Calculated properties

CuAu-ordered CuInS2 [P-4m2], -1.5% biaxial strain in the (110) plane by BEEF-vdW => calculated band-gap energy 0.0 eV [observed: unstrained CuInS2 (chalcopyrite, I-42d): band gap 1.55 eV]
NbRuRhCu [Pmmm], on the lattice of NbRuNiCu by optB88-vdW => calculated band-gap energy 0.0 eV
rhombohedral silver titanium fluoride Ag₃TiF₇ [R3m] by r2SCAN+rVV10 => calculated band-gap energy 1.9 eV
rhombohedral Mo-Au compound MoAu₃ [R3̄m], using the MoPd₃ cell parameters by HSE06 hybrid DFT => calculated band-gap energy 0.0 eV
Sr2BaBN3 [P4/mmm] by vdW-DF3-opt2 => calculated band-gap energy 0.0 eV
tetragonal Ti-Au compound Ti₇Au [P4/mmm] by DFT (PBEsol) => calculated band-gap energy 0.0 eV
trigonal Mg₃Cd₃Se₅Te [P3m1], -0.8% [0001] uniaxial strain by HSE06 hybrid DFT => calculated band-gap energy 1.4 eV
tetragonal Nb-Mo-Pt-Al compound NbMo₄Pt₂Al [P4̄m2] by HISS => calculated band-gap energy 0.0 eV